First-principles data

## Sc₂HfZn₆ in P6/mmm
DFT (r2SCAN) results
V/N: 16.8 Å^3/atom

## BaLa₂Mn₂O₇ in I4/mmm
PBEsol+DMFT results
maximum long-time d-shell magnetic moment in the paramagnetic phase: 3.868 μB
max. instantaneous d moment: 3.997 μB

## LiCrGe₂O₆ in C2/c, (001) facet, film 10.2 angstroms in thickness
hybrid DFT (HSE06) results
net magnetic moment μ: 0.30 Bohr magnetons per atom

## Ca₃Rh₈In in Cm, neutral V_Ca center (next to 3 Ca, 1 In and 12 Rh), periodic cell with 36 atoms
rev-vdW-DF2 results
near-Fermi-level density of states (DOS, window half-width ≈ 0.4 eV): 1.125 states/eV per atom

## FeCo₄Ni₂Pd in Pm
DFT (r2SCAN) results
near-Fermi-level density of states (DOS, window half-width ≈ 0.4 eV): 0.882 states/eV per atom
spin polarization ratio near the Fermi energy: -67.91 %
largest local magnetic moment (spin contribution): 3.005 μB
mixing enthalpy with respect to Pm FeCo₄Pd₃ and Pm FeCo₄Ni₃: 14.10 meV atom⁻¹

## Ta₃Mo₄ in R3̄m, (0001) facet, film 6.5 angstroms in thickness
SCAN+rVV10 results
work function: 3.85 eV

## lead(IV) oxide, (010) thin film, approximately 15 Å thick
hybrid DFT (HSE06) results
electron affinity (EA): 7.50 eV

## Cs₂K₂CdP₂ in R3̄m, (112̄0) facet, film 8.6 angstroms in thickness
hybrid DFT (HSE06) results
specific surface energy: 0.25 J/m2